crystal & symmetry & functional & formation energy per atom [eV per atom] \\
\hline
Sn$_{2}$NiMgLi$_{4}$ & P-4m2, tetragonal & r2SCAN meta-GGA & -0.34 \\
LiIO4 & I41/a & r2SCAN meta-GGA & -0.65 \\
RuNiSbO$_{6}$ & P4$_{2}$nm, tetragonal & r2SCAN+U & -1.38 \\
VMnCuO$_{4}$ & Cmcm, orthorhombic & DFT (PBE) & -1.67 \\
OsC2O2I2 & C2/c & r2SCAN+D3 & -0.60 \\
ReFe$_{2}$O$_{6}$ & P4$_{2}$/mnm, tetragonal & r2SCAN meta-GGA & -1.66 \\
PtTl$_{2}$O$_{2}$ & Ibam, orthorhombic & r2SCAN+rVV10 & -0.54 \\
CuGdSrTe$_{3}$ & Cmcm, orthorhombic & r2SCAN meta-GGA & -1.40 \\
Be$_{2}$PtMn & F-43m, cubic & r2SCAN meta-GGA & -0.30 \\
NbMnNi$_{2}$O$_{6}$ & P1, triclinic & r2SCAN meta-GGA & -1.98 \\
CdMg$_{2}$As$_{2}$ & P3m1, trigonal & HSE06 hybrid DFT & -0.52 \\
Ir$_{2}$W & Pnma, orthorhombic & r2SCAN meta-GGA & -0.37 \\